DFT results

According to B2GP-PLYP-D3(BJ)//ωB97X-D3(BJ), the gas-phase dissociation Mo(Me-amd)2 → Mo(Me-amd) + Me-amd (Me-amd: N,N'-dimethylacetamidinato) (remark: not checked against measurements) has a D_0 of 5.07 eV.